crystal & case & method & remark & net growth per cycle (GPC) of Ru at 400 °C [atoms/nm²] \\
\hline
thermal ALD of Ru on Ru(0001) from Ru(CH2CHCHCH2)(CO)3, then CH3CH2I, then H2 & doses: 10 Pa for 2 s then 100 Pa for 10 s then 100 Pa for 10 s, with 5 s purges & a mean-field microkinetic model on r2SCAN+rVV10//rev-vdW-DF2 (worse than guessing on published processes) & this model missed its lab check; the precursor already loosens a ligand as it lands; the model has no sink for the precursor's carbon, so any that stays limits growth; self-limited growth & 3.4 \\